{"compound": "Hf2CuAl3", "space_group": "R-3m", "method": "r²SCAN", "cohesive energy with SOC [eV/atom]": 4.96}
{"compound": "La2Au4Ge3Sb", "space_group": "P-4m2", "method": "r²SCAN", "bare plasma frequency ωpl [eV]": 3.45, "vF,rms [×10⁵ m/s]": 4.74, "figure of merit ρ0λ [×10⁻¹⁶ Ω m²]": 21.5, "minimum plasma frequency [eV]": 2.75, "largest principal value of ωp [eV]": 3.75, "ρλ product along the best axis [×10⁻¹⁶ Ω m²]": 18.3}
{"compound": "HoYN2", "space_group": "R-3m", "method": "r²SCAN", "electron density-of-states effective mass [m_0]": 0.61, "NC (300 K) [per cm³]": 1.2e+19, "hole effective mass mh* [m_0]": 0.49, "hole density-of-states effective mass [m_0]": 1.2, "VB effective density of states at 300 K [per cm³]": 3.3e+19, "energy separation ΔE to the next valence band [eV]": 0.00}
{"compound": "K7BaY2B15O30", "space_group": "R32", "method": "r²SCAN", "energy above the convex hull [meV per atom]": 4, "crystal binding energy relative to isolated atoms [eV/atom]": 6.27, "ρ [g cm⁻³]": 2.64}
{"compound": "RbLiNd2Mo4O16", "space_group": "C2/c", "method": "r²SCAN", "mean Rb Bader volume [Å3]": 24.6, "mean Li Bader volume [Å3]": 3.4, "mean Nd Bader volume [Å3]": 16.0, "mean Mo Bader volume [Å3]": 9.9, "mean O Bader volume [Å3]": 14.9}
{"compound": "TbAl2Ge2", "space_group": "P-3m1", "method": "r²SCAN", "hyperbolic bandwidth [eV]": 0.57, "average interband ε₂ between 800 and 2500 nm": 16}
{"compound": "Rb2LiPuBr6", "space_group": "P21/c", "method": "HSE", "computed VBM–CBM gap [eV]": 3.45}
{"compound": "Li4NiSbO6", "space_group": "C2", "method": "r2SCAN+U shifted to the HSE06 gap", "refractive index at 589 nm at 35° to the c axis": 2.01, "index of refraction at 589 nm along a principal axis tilted 17° from b": 2.09, "refractive index at 589 nm for light polarized at 13° to a": 2.33}
{"compound": "Rb2U3SnS8", "space_group": "R3m", "method": "r2SCAN+rVV10", "effective mass of conduction electrons within the a–b plane [m_0]": 2.2}
{"compound": "Ti3Rh5", "space_group": "Cmmm", "method": "r²SCAN", "stiffness coefficient c11 [GPa]": 318, "stiffness coefficient c12 [GPa]": 180, "stiffness coefficient c13 [GPa]": 189, "stiffness coefficient c22 [GPa]": 318, "stiffness coefficient c23 [GPa]": 168, "stiffness coefficient c33 [GPa]": 332}
{"compound": "MgTaCo4", "space_group": "F-43m", "method": "r²SCAN", "bare plasma frequency ωpl [eV]": 3.24, "vF,rms [×10⁵ m/s]": 2.26, "figure of merit ρ0λ [×10⁻¹⁶ Ω m²]": 11.7, "transport spin polarisation [%]": 1}
{"compound": "Ni3OF5", "space_group": "P2/m", "method": "r2SCAN+U shifted to the HSE06 gap", "computed E_onset − Eg [eV]": 0.52, "photon energy hν at the 10 per micron onset of direct absorption [eV]": 3.37, "absorption coefficient at 589 nm from direct transitions [per μm]": 0.00, "η_max of an ideal 0.5 μm thick solar cell (direct transitions only) [%]": 4.5}
{"compound": "CsMnCmSe3", "space_group": "Cmcm", "method": "r2SCAN+rVV10", "electron effective mass along c [m_0]": 2.4, "electron effective mass along [100] [m_0]": 4.5, "effective electron mass in the b direction [m_0]": 18}
{"compound": "YSc2MgO", "space_group": "P4/mmm", "method": "r²SCAN", "mean Y Bader volume [Å3]": 21.2, "mean Sc Bader volume [Å3]": 21.9, "mean Mg Bader volume [Å3]": 19.5, "mean O Bader volume [Å3]": 13.2}
{"compound": "LiTaTe3O12", "space_group": "P1", "method": "r2SCAN shifted to the HSE06 gap", "n∞": 2.04, "ion-clamped dielectric constant": 4.15, "refractive index at 589 nm": 2.09, "optical anisotropy Δn in the long-wavelength limit": 0.027, "birefringence at a wavelength of 589 nm": 0.036, "V-number": 24}
{"compound": "SrIr2Zn2B", "space_group": "P4/mmm", "method": "r²SCAN", "imaginary part of the interband dielectric function at 0.5 eV": 7.9, "imaginary part of the interband dielectric function at 0.75 eV": 8.3, "imaginary part of the interband dielectric function at 1 eV": 10, "imaginary part of the interband dielectric function at 1.25 eV": 14, "imaginary part of the interband dielectric function at 1.5 eV": 17, "imaginary part of the interband dielectric function at 2 eV": 11}